gaseous AlH(NHMe), name: hydrido(methylamido)aluminium
functional: ωB97M-V//ωB97X-D3(BJ)
Al 3p share of the orbital emptied by vertical ionization: 46 %
Al 3s share of the orbital emptied by vertical ionization: 31 %
H 1s share of the orbital emptied by vertical ionization: 11 %
share of the orbital emptied by vertical ionization that lies outside the free atoms' occupied shells: 6 %
root-mean-square radius of the orbital emptied by vertical ionization: 1.7 Å

AgCl(100), reaction Ag(NH3)* + Cl* → Ag vacancy + AgCl(NH3)(g) at a top Ag atom (originally bonded to 4 Cl), 1.81 nm² cell
functional: RPBE//r²SCAN+rVV10
remark: not checked against measurements; the whole slab distorted, so it may not be the real surface
desorption energy of the etch product: -0.04 eV

gaseous SiCl4, name: silicon tetrachloride
functional: ωB97X-D3(BJ)
zero-point energy: 0.204 eV
lowest harmonic wavenumber: 146 cm-1
highest harmonic wavenumber: 637 cm-1

Hf$_{2}$Si in I4/mcm, no. 140, 0.2 at.% excess Si
functional: r²SCAN + transition-state theory with r²SCAN vibrations
remark: this method missed its lab check on diffusion in compounds; a lower path may exist
Arrhenius activation energy at 300 °C of the net-transport (not tracer) diffusivity of Si (in the basal plane): 4.51 eV
log10 of the net-transport (not tracer) diffusivity of Si in cm²/s at 100 °C (in the basal plane): -62.5
log10 of the net-transport (not tracer) diffusivity of Si in cm²/s at 300 °C (in the basal plane): -41.3
log10 of the net-transport (not tracer) diffusivity of Si in cm²/s at 400 °C (in the basal plane): -35.4
prefactor of the net-transport (not tracer) diffusivity of Si (in the basal plane): 0.02 cm²/s
activation volume of the net-transport (not tracer) diffusivity of Si (in the basal plane): 0.37 atomic volumes

aqueous [Ni(NO3)2(H2O)4], octahedral, triplet, ligand bound by 2 O; ligand, in any protonation state: nitrate
functional: ωB97M-V/SMD//B3LYP-D4 with no outer waters
HOMO energy: -10.284 eV
LUMO energy (may be a diffuse state): 0.576 eV
continuum solvation energy: -187.0 kJ/mol
dipole moment: 17.97 D

pristine RuAl(110), C atom (in C4H4S; bonded to H, C and S, and to Al and Ru of the surface) of reacted thiophene (rearranged), coverage 1.00 per nm²
functional: PBEsol ΔSCF on r²SCAN+rVV10 geometries
remark: its lab check passed, but had no case like this; other products may be lower
core-level C 1s binding energy (from the Fermi level, calibrated to one measured line): 284.58 eV

gas-phase HfS$_{2}$ fragmenting into HfS and atomic sulfur
functional: PBE0-D3(BJ)//ωB97X-D3(BJ)
remark: not checked against measurements
bond dissociation energy at 0 K: 4.73 eV

non-crystalline InGaZnO$_{4}$, O atom (bonded to 1 In, 1 Ga and 2 Zn; 2.71 Å from the defect) at interstitial H (charge -1; as H on metal; nearest metals In at 1.7 Å, Ga at 2.4 Å, In at 2.6 Å, In at 3.1 Å and In at 3.2 Å)
functional: r²SCAN
remark: not checked against measurements; a learned potential made the glass; usually not the lowest form at this charge; without the cell's charged background, about 0.2 eV higher per unit of positive charge; with the core hole its sign may differ
initial-state O 1s binding-energy shift (relative to its element's mean in the defect-free film): -0.51 eV
initial-state O 1s binding-energy shift (relative to the same atom without the defect): -0.42 eV

pair of neutral Si and Ba atoms in vacuum, lowest electronic state found, classical scattering by the repulsive part of the potential, by centre-of-mass energy
functional: scalar-relativistic LDA
remark: not checked against measurements
momentum-transfer cross section (at 100 eV): 4.60 Å²
momentum-transfer cross section (at 300 eV): 2.62 Å²
momentum-transfer cross section (at 1000 eV): 1.28 Å²
momentum-transfer cross section (at 3000 eV): 0.606 Å²

rutile TiO2 in P42/mnm, Al on Ti's site, charge 0, spin 1/2, about C1 symmetry, nucleus: O with 2 Ti at 1.89 to 1.98 Å and 1 Al at 1.94 Å, 2.69 Å from the atom with the most spin
functional: DD-PBE0 on HSE06 geometries
isotropic ¹⁷O hyperfine coupling a: -5.21 MHz
axial ¹⁷O hyperfine coupling b (A∥ = a + 2b): -5.69 MHz
quadrupole coupling eQVzz/h of ¹⁷O: -1.86 MHz
net spin on the atom (in its Voronoi cell): 0.033 electrons

normal-density amorphous SiO$_{2}$ generated by bond switching, one N2 molecule, at one cell's lowest site, centred 3.24 Å from the nearest atom of the undisturbed glass, closest contact N to O 3.15 Å
functional: PBE0-D3(BJ) on r²SCAN+rVV10 geometries
remark: not checked against measurements; the glass is a bond-switching model
solution energy (from the free gas, negative if bound): -0.30 eV

polar orthorhombic (Pca21) Hf0.5Zr0.5O2 with Ti on 6.25% of the cation sites, (111) film at -2% biaxial strain, one quasi-random Hf15Zr15Ti2O64 cell, uniform polarization reversal through the tetragonal structure
functional: r²SCAN+rVV10
mean travel of the anions relative to the cations: 0.597 Å
effective charge of an anion over its travel: -1.97 e

bare TiN(100), surface Ti atom (bonded to 5 N, and to O of the adsorbate; 0.1 Å below the adsorbate-free surface's top heavy atom) beside intact adsorbed MeOH, coverage 0.86 per nm²
functional: r²SCAN ΔSCF on r²SCAN+rVV10 geometries
remark: its lab check passed, but had no case like this; its calibration, in a metal, may not carry over
core-level Ti 2p3/2 binding energy (from the Fermi level, calibrated to one measured line): 454.89 eV

the gas-phase dissociative ionization e⁻ + SiHMeCl2 → SiMeCl2⁺ + H + 2 e⁻
functional: ωB97M-V//ωB97X-D3(BJ)
remark: not checked against measurements
thermochemical threshold energy at 0 K: 11.09 eV

decomposition step of surface-bound cyclic C(CHCH$_{3}$)CHCHCHCHCH to cyclic C(CHCH$_{2}$)CHCHCHCHCH plus adsorbed H on Mo(321)
functional: rev-vdW-DF2
remark: this method missed its lab check
activation barrier from the adsorbed reactant: 0.36 eV

reaction Si(CH3)3(N(C(CH3)(NCH3))(CH3))* → Me-amd* + Si(CH3)3* on Ru(0001), Me-amd: N,N'-dimethylacetamidinate
functional: rev-vdW-DF2
remark: not checked against measurements
reaction energy (each species adsorbed separately): -0.87 eV

non-crystalline Ga$_{2}$O$_{3}$, O atom (bonded to 3 Ga; 3.77 Å from the defect) (the higher in coupling of 2 such) at interstitial H (charge +1; as a hydroxyl; nearest metals Ga at 2.5 Å, Ga at 2.7 Å, Ga at 2.8 Å, Ga at 2.8 Å and Ga at 2.8 Å)
functional: r²SCAN
remark: such values missed their lab check; a learned potential made the glass
quadrupole coupling C_Q of ¹⁷O: 6.24 MHz
field-gradient asymmetry η: 0.31

Si, Pt–C complex (Pt$_{Si}$–C$_{Si}$), charge -1, spin 1/2, about Cs symmetry, nucleus: Si with 4 Si at 2.35 to 2.37 Å, 6.02 Å from the atom with the most spin, mean of 2 alike
functional: r²SCAN on HSE06 geometries
net spin on the atom (in its Voronoi cell): 0.030 electrons

gas-phase reaction NH2I → NHI + H
functional: a collision-limit estimate on PBE0-D3(BJ)
remark: not checked against measurements
log10 of an upper bound on the high-pressure rate constant in s⁻¹ (200 °C): -25.5
log10 of an upper bound on the high-pressure rate constant in s⁻¹ (300 °C): -18.2
log10 of an upper bound on the high-pressure rate constant in s⁻¹ (400 °C): -12.9

otherwise H-covered Si(001)-2×1, reaction CH3* + H* → CH4(g) (recombinative desorption) at neighbouring atoms of two dimers in one row (Ge-CH3 and Ge-H), 2.36 nm² cell
functional: RPBE//r²SCAN+rVV10
remark: not checked against measurements; a state with two lone dangling bonds may have a lower, spin-polarized form
reaction energy (to the separated products): 0.87 eV
reaction energy (to the adsorbed products, before desorption): 0.96 eV
desorption energy of the gaseous product: -0.09 eV

β-Si$_{3}$N$_{4}$ (0001) surface without adsorbates, C atom (bonded to 3 H and C; C-C 1.48 Å) of intact adsorbed acetylacetone (enol), coverage 0.67 per nm²
functional: r²SCAN ΔSCF on r²SCAN+rVV10 geometries
remark: its lab check passed, but had no case like this; the surface is metastable, as it has a lower form; at best metastable, as a reacted form is lower
core-level C 1s binding energy (from the vacuum level of the adsorbate-free surface, calibrated to one measured line): 291.61 eV

InAl$_{7}$N$_{8}$ in Cm, no. 8, La replacing In (La$_{In}$), an ordered alloy
functional: r²SCAN with HSE06 band edges + a polaron self-interaction correction
zero phonon line (electron capture at charge +1): 3.48 eV
relaxation energy (electron capture at charge +1): 0.66 eV
mean phonon energy (electron capture at charge +1): 69 meV
lower bound on the Huang Rhys factor (electron capture at charge +1): 9.5
classical barrier to nonradiative capture (electron capture at charge +1): 3.03 eV
emission width at 300 K (electron capture at charge +1): 0.54 eV

LaF$_{3}$(0001), ligand transfer F* + SiCl4 → Cl* + SiFCl3, which hands Cl to a top La atom (originally bonded to 9 F), 1.33 nm² cell
functional: ωB97M-V//r²SCAN+rVV10
remark: not checked against measurements; other bonds change too
adsorption energy before reaction (negative if bound): -0.70 eV
reaction energy (from the separated reactants to the separated products): -0.74 eV
reaction energy (from the separated reactants to the adsorbed products, before desorption): -1.42 eV
desorption energy of the gaseous product: 0.68 eV

baddeleyite-type HfO$_{2}$, Y replacing Hf (Y$_{Hf}$), charge +1, spin 1, about C1 symmetry, nucleus: O with 3 Hf at 2.05 to 2.16 Å, 2.67 Å from the atom with the most spin
functional: DD-PBE0 on HSE06 geometries
remark: a lower, rearranged state exists
isotropic ¹⁷O hyperfine coupling a: -4.47 MHz
axial ¹⁷O hyperfine coupling b (A∥ = a + 2b): -4.80 MHz
quadrupole coupling eQVzz/h of ¹⁷O: 0.92 MHz
net spin on the atom (in its Voronoi cell): 0.060 electrons